Computed values

Calculations on the recoil ejection of Hf from the surface of hydroxylated monoclinic HfO2(001), with 7.6 bridging OH per nm², then modified (OH replaced by F: 0.9 per nm²) (Hf kicked along the outward surface normal, bonded by 5 Hf-O and 1 Hf-F bonds, 1.75 Å beneath the topmost atom, 1.06 nm² supercell, T = 0 K) with r2SCAN yield a mean length of its Hf-O bonds to the surface before the kick of 2.07 Å, a Hf–F bond length to the surface before the recoil of 2.10 Å, a pre-kick Bader charge of the kicked Hf of 2.60 e, a pre-recoil average Bader net charge of the fluorine atoms bonded to it of -0.75 e and a pre-recoil average Bader net charge of the oxygen atoms bonded to it of -1.31 e.